First-principles data

- IGZO [P2/m], zinc monovacancy, with its cations ordered, net spin 1 μB at charge +1 and 0 μB at charge 0: DD-r²SCAN (remark: one charge is never the lowest (negative U); from an extrapolated curve; such barriers missed their lab check, and real ones can be far lower) classical hole trapping barrier from configuration-coordinate potential energy curves, defect charge 0 before capture 0.05 eV
- the reaction HCHO* → CH2* + O* on Si-terminated PtSi(011) (axes b < a < c): rev-vdW-DF2 (remark: not checked against measurements; the surface itself rearranges) reaction energy with each species adsorbed separately 0.21 eV
- the reaction TaCl4* → TaCl3* + Cl* on Al-terminated Al3Ta(110): rev-vdW-DF2 (remark: this method missed its lab check; the program warned about an electronic state) forward activation barrier from the adsorbed reactant 0.53 eV
- zinc-blende indium(III) arsenide [F4̄3m], hydrogen in an interstitial position: DD-RSH-CAM (remark: this method missed its lab check) upper limit of the stable charge-state range 1 e, lowest charge state that is stable 0.00 e